SnGe11 (P3m1), Bi substituting for Ge (site 10 of 11), 1 in 44 / GGA-PBE (remark: doubtful) / substitutional energy 0.7 eV
Ag2In5, (001) surface slab, about 7 Å thick ({210} on the underlying cubic axes) / GGA-PBE (remark: doubtful) / near-Fermi-level density of states (DOS, window half-width ≈ 0.2 eV) 0.389 states/eV per atom